| compound | symmetry | theory | remark | calculated energy gap [eV] |
|---|---|---|---|---|
| MgRb2SiS4 | I-42m | DD-RSH-CAM | - | 5.7 |
| ordered Ba0.5Sr0.5Bi5 | C2/m | HISS | doubtful: it relaxed to a cell whose proportions differ from the given one's by over 8% | 0.0 |